formula & space group & theory & calculated energy band gap [eV] \\
\hline
Sr3Zr2O7 & Ccce & HSE06 & 5.44 \\